Compound & Symmetry & Method & Result \\
\hline
YAlTeO6 & P-31c & r²SCAN & average on-site harmonic force constant for yttrium 189 N/m; average on-site harmonic force constant for aluminum 321 N/m; average on-site harmonic force constant for tellurium 814 N/m; average on-site harmonic force constant for oxygen 254 N/m \\
Li2MgGeO4 (lithium magnesium germanate) & #31 & r²SCAN & average on-site harmonic force constant for lithium 83 N/m; average on-site harmonic force constant for magnesium 211 N/m; average on-site harmonic force constant for germanium 602 N/m; average on-site harmonic force constant for oxygen 248 N/m \\
Ti4GeSi3 & #11 & r²SCAN & average on-site harmonic force constant for titanium 183 N/m; average on-site harmonic force constant for germanium 199 N/m; average on-site harmonic force constant for silicon 203 N/m \\
CdCl2-type nickel iodide & - & r²SCAN+U+rVV10 & average on-site harmonic force constant for nickel 78 N/m; average on-site harmonic force constant for iodine 71 N/m \\
SnTaO3 & C2 & r²SCAN & average on-site harmonic force constant for tin 97 N/m; average on-site harmonic force constant for tantalum 518 N/m; average on-site harmonic force constant for oxygen 231 N/m \\
W2NCl8 & P-1 & r²SCAN+U+rVV10 & average on-site harmonic force constant for tungsten 394 N/m; average on-site harmonic force constant for nitrogen 202 N/m; average on-site harmonic force constant for chlorine 107 N/m \\
Ta2O5 (tantalum pentoxide) & #55 & r²SCAN & average on-site harmonic force constant for tantalum 671 N/m; average on-site harmonic force constant for oxygen 261 N/m \\
HfDy2S5 & #62 & r²SCAN & average on-site harmonic force constant for dysprosium 120 N/m; average on-site harmonic force constant for hafnium 201 N/m; average on-site harmonic force constant for sulfur 130 N/m \\
Hf2Se3S & Pmn21 & r²SCAN+rVV10 & average on-site harmonic force constant for hafnium 166 N/m; average on-site harmonic force constant for selenium 125 N/m; average on-site harmonic force constant for sulfur 132 N/m \\
filled skutterudite LaRu4As12 & Im-3 & r²SCAN & average on-site harmonic force constant for lanthanum 53 N/m; average on-site harmonic force constant for ruthenium 255 N/m; average on-site harmonic force constant for arsenic 170 N/m \\
MnP2O6 (manganese(II) metaphosphate) & #15 & r²SCAN+U & average on-site harmonic force constant for manganese 149 N/m; average on-site harmonic force constant for phosphorus 1016 N/m; average on-site harmonic force constant for oxygen 386 N/m \\
Ga3CuLa & #107 & r²SCAN & average on-site harmonic force constant for lanthanum 101 N/m; average on-site harmonic force constant for copper 107 N/m; average on-site harmonic force constant for gallium 94 N/m \\
orthorhombic calcium hafnate & #62 & r²SCAN & average on-site harmonic force constant for calcium 121 N/m; average on-site harmonic force constant for hafnium 380 N/m; average on-site harmonic force constant for oxygen 189 N/m \\
LiNbO3-type manganese metastannate & - & r²SCAN+U & average on-site harmonic force constant for manganese 146 N/m; average on-site harmonic force constant for tin 398 N/m; average on-site harmonic force constant for oxygen 196 N/m \\
Ba2Si3O8 (dibarium trisilicate) & #14 & r²SCAN & average on-site harmonic force constant for barium 91 N/m; average on-site harmonic force constant for silicon 762 N/m; average on-site harmonic force constant for oxygen 326 N/m \\
CrScZnO4 & #74 & r²SCAN+U & average on-site harmonic force constant for zinc 150 N/m; average on-site harmonic force constant for scandium 289 N/m; average on-site harmonic force constant for chromium 346 N/m; average on-site harmonic force constant for oxygen 216 N/m \\